{"formula": "NbTaSi2P2", "sg": "P4mm", "case": "As-for-P substitution (next to 4 Nb, 4 P and 1 Ta), 1 in 16", "xc": "r2SCAN", "substitutional energy [eV]": 0.3}